First-principles data

Reacted NF3 (split into FNO (with O from the slab, with no bond to the surface) and 2 × F (on Si)) on dehydrated amorphous SiO2 with strained, exposed Si sites and 1.4 free OH/nm² (surface coverage 0.69 nm⁻²) was studied in r2SCAN on r2SCAN+rVV10 geometries (remark: one small patch, and a learned potential made the glass; the surface is metastable, as it has a lower form; other products may be lower), where its shift of the vacuum level by the adsorbate (relative to the adsorbate-free surface) equals -0.03 eV.
Within r2SCAN + one-dimensional multiphonon theory with HSE06 coupling, As on N's site next to interstitial H in wurtzite GaN in P63mc (net spin 1 μB at charge 0 and 0 μB at charge -1, in a metastable form at charge 0) (remark: one charge is never the lowest (negative U); such values missed their lab check badly, and real capture can be far faster) is found to have a direct multiphonon capture cross-section at 300 K (electron capture at charge 0) of 3.2e-15 cm².
A Zn atom (bonded to 4 O; 2.60 Å from the defect) at interstitial H (charge +1; as a hydroxyl; nearest metals Ga at 2.4 Å, Zn at 2.6 Å, Ga at 2.6 Å, Ga at 3.1 Å and Zn at 3.1 Å) in amorphous InGaZnO4 was studied in HSE06 on r2SCAN geometries (remark: such values missed their lab check; a learned potential made the glass), where its quadrupole coupling C_Q of ⁶⁷Zn equals 23.4 MHz.
Within HSE06 on r2SCAN geometries, a Zn atom (neighbours O at 1.85, 1.94, 1.96 and 2.06 Å; nearest metal Zn at 2.75 Å; 4.87 Å from the defect) at an O vacancy holding one H (charge 0; as H on metal; the missing O was bonded to 2 Ga and 1 Zn; nearest metals Zn at 1.6 Å, Ga at 1.8 Å, Zn at 3.0 Å, Ga at 3.0 Å and Zn at 3.4 Å) in amorphous oxide of Ga and Zn in the atomic ratio 1:2 (remark: not checked against measurements; a learned potential made the glass; the isotropic part lacks core polarization; this form is never the stable one in HSE06) is found to have an isotropic ⁶⁷Zn hyperfine coupling of -5.8 MHz, a principal ⁶⁷Zn hyperfine value (smallest in size) of -5.3 MHz, a principal ⁶⁷Zn hyperfine value (middle in size) of -5.9 MHz and a principal ⁶⁷Zn hyperfine value (largest in size) of -6.3 MHz.